Simulation summary

## orthorhombic Ba₂ZnO₃ (space group Immm), +2% uniaxial strain along [100], other dimensions held
GW (G0W0 from HSE06) results
calculated minimum direct energy gap: 2.307 eV

## PdNi2Si4 (space group R-3m)
MACE-MPA-0 (machine-learned potential) results
ΔEf: -0.43 eV per atom

## orthorhombic CsPo (space group Pbam)
HSE results
remark: doubtful: it includes the strain energy of another functional's geometry
ΔEf: -0.88 eV per atom

## tetragonal copper(II) hexafluorozirconate (space group I4/m)
GGA-PBEsol results
ΔEf: -2.87 eV per atom

## MgHgGe2P4 (space group I-4), +1.2% uniaxial strain along [001]
GGA-PBEsol results
volume: 22.1 Å³/atom

## Na2OsCl6 (space group R-3), -1% biaxial strain in the (0001) plane
HSE results
total magnetic moment per atom: 0.22 μB per atom

## yttrium(III) iodide, 2D slab, on the lattice of NpI3
HSE results
electron affinity: 3.48 eV

## cubic La₃Cu₄Si₄ (space group I4̄3m)
SevenNet-l3i5 (machine-learned potential) results
ΔEf: -0.49 eV per atom

## tetragonal Ba₂Ag₃Se₂Te₂ (space group I4/mmm)
r²SCAN results
volume: 30.2 Å³/atom

## monoclinic Ta₄Te₇S (space group Pm), +4.5% biaxial strain in the (001) plane
r2SCAN+D3(BJ) results
lattice parameter along the a axis: 6.578 angstrom
b lattice parameter: 3.803 angstrom
c: 13.38 angstrom
theoretical density: 8.295 g/cc
average distance from each atom to its closest neighbor: 2.730 angstrom
minimum first-shell coordination distance d_min of Ta: 2.460 angstrom

## monoclinic FeSeO (space group P2₁/c)
HSE results
lattice parameter along the a axis: 5.333 angstrom
b lattice parameter: 5.237 angstrom
c: 5.349 angstrom
theoretical density: 6.897 g/cc
average distance from each atom to its closest neighbor: 1.908 angstrom
angle between the a and c axes of the conventional cell: 103.5 deg

## orthorhombic NbMo₃ (space group Immm)
PET-OMat-S (machine-learned potential) results
softest optical mode frequency at q = 0 (negative if unstable): 105.9 cm-1

## hexagonal K₂NaBi (space group P6₃/mmc)
HSE results
calculated E_gap: 0.38 eV

## rhombohedral CsIF₂ (space group R3̄m)
HSE results
ΔEf: -1.98 eV per atom

## rhombohedral PtCo₂Ni₂Al₅ (space group R3m)
LDA results
electronic density of states near the Fermi level (within about 0.2 eV): 0.672 states/eV per atom

## La2RhIn4Si2 (space group I4/mmm)
MACE-MPA-0 (machine-learned potential) results
remark: without LO-TO splitting
highest Γ-point phonon frequency: 229 cm-1